Computed values

r2SCAN+D3(BJ)-ATM predicts that a neutral Cd vacancy (site 1 of 6) in Cd3ZnS4 (P3m1) (48-atom cell, from the pure elements) has a defect formation energy of 4.48 eV.

hybrid DFT (HSE06) predicts that a neutral zirconium-site vacancy (V_Zr) (site 1 of 3) in Zr5Ag (P4/mmm, no. 123) (24 atoms per supercell) has an electronic DOS in a window of about ±0.4 eV centered on the Fermi energy of 0.868 states/eV per atom.

DFT (PBEsol) predicts that yttrium incorporated on the calcium sublattice (Y_Ca) in hydrophilite (CaCl2) (on 1 of 8 sublattice sites) has a total magnetic moment per cell of 1 Bohr magnetons and a highest spin magnetic moment among all atomic sites of 0.362 Bohr magnetons.

DFT (PBEsol) gives the (110) face of Ir2AuZn3 (P4/mmm, no. 123) (d_slab = 4.4 Å) an E_surf of 1.64 J/m².

PET-OMat-S (machine-learned potential) predicts that Mg2CuAl (P6_3/mmc, no. 194) has a G_VRH of 39.92 GPa, a polycrystalline Young's modulus (Hill) of 99.72 GPa, an elastic modulus C11 of 132.9 GPa, an elastic modulus C12 of 59.23 GPa, an elastic modulus C13 of 28.32 GPa and an elastic modulus C33 of 108.5 GPa.

r2SCAN+SOC gives Cd2HgO3 (R-3m, no. 166) a theoretical largest spacing between adjacent energy levels near the Fermi level of 0.460 eV and a theoretical energy gap between occupied and unoccupied states of 0.460 eV.

DFT (r2SCAN) predicts that the (110) surface of Fe4CoPt2Ni (P4mm) (7.5 Å film) has an E_vac − E_F of 4.84 eV.

hybrid DFT (HSE06) gives germanium incorporated on the boron sublattice (Ge_B) in high-pressure Ama2 LiBH4 (on 1 of 8 sublattice sites) a theoretical largest spacing between adjacent energy levels near the Fermi level of 3.114 eV, a theoretical energy gap between occupied and unoccupied states of 1.462 eV, a total magnetic moment per cell of 1 Bohr magnetons and a highest spin magnetic moment among all atomic sites of 0.174 Bohr magnetons.

MS-PBEl gives the (101) face of Hf4IrAs (P4/mcc, no. 124) (d_slab = 8.4 Å) (remark: doubtful: it includes the strain energy of another functional's geometry) an E_surf of 1.86 J/m².

hybrid DFT (HSE06) predicts that La2CoPdC (P4/mmm) has an elastic modulus C33 of 309.0 GPa, an elastic modulus C44 of 13.38 GPa and a Hill-averaged Poisson ratio of 0.335.

DFT (PBEsol) predicts that titanium incorporated on the vanadium sublattice (Ti_V) in Sr2V2O7 (C2/m, no. 12) (on 1 of 6 sublattice sites) has a ΔE_sub of 1.30 eV.

DFT (PBEsol) gives the (001) face of Fe4Pt3Pd2 (C2/m, no. 12) (d_slab = 7.7 Å) an electronic DOS in a window of about ±0.2 eV centered on the Fermi energy of 0.945 states/eV per atom, a spin polarisation in the vicinity of the Fermi level of -59.55 % and a highest spin magnetic moment among all atomic sites of 3.185 Bohr magnetons.

DFT (r2SCAN) gives the (001) face of BaPtGa (P2_13, no. 198) (d_slab = 3.4 Å) a mean nearest-neighbor separation of 2.598 Å, a film thickness measured between the outermost atomic centers of 2.050 Å and a smallest interatomic separation of 2.402 Å.

hybrid DFT (HSE06) gives tungsten incorporated on the indium sublattice (W_In) in chalcopyrite CuInSe2 (on 1 of 10 sublattice sites) (remark: doubtful: it includes the strain energy of another functional's geometry) a ΔE_sub of 3.56 eV.

As measured, undoped La2Sn2O7 (cubic, Fd-3m) has an optical gap of 3.93 eV (hydrothermal powder, 13 nm crystallites, from absorption edge, UV-vis diffuse reflectance). optB88-vdW predicts that strontium incorporated on the lanthanum sublattice (Sr_La) in La2Sn2O7 (Fd-3m, no. 227) (on 1 of 8 sublattice sites) (remark: doubtful: the moment doesn't fit the electron count, so bands are partly filled on this k-mesh) has a theoretical largest spacing between adjacent energy levels near the Fermi level of 2.814 eV and a theoretical energy gap between occupied and unoccupied states of 0.000 eV.

DFT (PBEsol) predicts that Ti2Ru3BiAs (Cm, no. 8) has a cell volume per atom of 16.2 Å³/atom.

DFT (r2SCAN) predicts that Mn4Fe2Pd2Co3Ni (I4mm, no. 107) has an enthalpy of formation of -0.26 eV/atom.

hybrid DFT (HSE06) predicts that the (0001) surface of Sr3As2 (P-3m1) (6.7 Å film) has an E_vac − E_CBM of 1.66 eV.

DFT (r2SCAN) predicts that Sn7Ge2Si7 (P2, no. 3) has a unit cell dimension a of 5.957 Å, a b of 5.988 Å and a lattice parameter c of 11.89 Å.

DFT (r2SCAN) predicts that gallium incorporated on the aluminum sublattice (Ga_Al) in L12 TiAl3 (on 1 of 48 sublattice sites) has an electronic DOS in a window of about ±0.4 eV centered on the Fermi energy of 0.501 states/eV per atom.

hybrid DFT (HSE06) predicts that the (10-10) face of alpha-CuGaO2 (d_slab = 5.1 Å) (remark: doubtful: it includes the strain energy of another functional's geometry) has an E_surf of 1.30 J/m².

DFT (r2SCAN) gives the (11-20) face of Co4Cu3 (R-3m, no. 166) (d_slab = 4.9 Å) an electronic DOS in a window of about ±0.2 eV centered on the Fermi energy of 0.587 states/eV per atom, a spin polarisation in the vicinity of the Fermi level of -55.95 % and a highest spin magnetic moment among all atomic sites of 2.098 Bohr magnetons.

DFT (r2SCAN) predicts that germanium incorporated on the bismuth sublattice (Ge_Bi) in Sr5Bi3 (P6_3/mcm, no. 193) (on 1 of 12 sublattice sites) has a ΔE_sub of 1.15 eV.

r2SCAN+rVV10 predicts that In substituting for Sn in SnGe3SeTe3 (Pm) (1 in 4) has a unit cell dimension a of 4.687 Å, a b of 4.091 Å, a lattice parameter c of 11.64 Å, an avg. dopant–NN distance (3 neighbors) of 2.983 Å and a per-atom volume change ΔV/V_0 of -0.712 %.

PET-OMAD-S (machine-learned potential) predicts that LaRu2SiAs (I4mm, no. 107) has an enthalpy of formation of -0.85 eV/atom.

hybrid DFT (HSE06) predicts that the (100) face of SrAuCuGe2 (I-4m2, no. 119) (d_slab = 6.5 Å) (remark: doubtful: it includes the strain energy of another functional's geometry) has an E_surf of 0.93 J/m².

HSE12 gives VOF (P4_12_12, no. 92) a theoretical band gap of 3.32 eV.

PBEsol+DMFT gives RbCuFCl2 (I4/mcm, no. 140) a highest long-lived on-site d-electron moment in the paramagnetic (PM) phase of 0.891 Bohr magnetons and a largest instantaneous d-shell magnetic moment of 0.952 Bohr magnetons.

DFT (r2SCAN) gives arsenic incorporated on the oxygen sublattice (As_O) (site 1 of 4) in Ba2MgO3 (C2/c, no. 15) (on 1 of 12 sublattice sites) a unit cell dimension a of 6.126 Å, a b of 11.35 Å, a lattice parameter c of 13.37 Å, an avg. dopant–NN distance (2 neighbors) of 2.518 Å and a per-atom volume change ΔV/V_0 of 9.146 %.

r2SCAN+rVV10 gives a neutral Ni vacancy (16-fold site) in MgNi3 (P-4m2) (24-atom cell, Mg-rich) a defect formation energy of 1.05 eV.

DFT (PBEsol) gives the (100) surface of SmCoSb2 (P4/nmm) (6.4 Å film) an E_vac − E_F of 3.65 eV.

MS1 predicts that a neutral sodium-site vacancy (V_Na) in K2NaBP2 (C2/m, no. 12) (36 atoms per supercell) (remark: doubtful) has a total magnetic moment per cell of 0.482 Bohr magnetons and a highest spin magnetic moment among all atomic sites of 0.073 Bohr magnetons.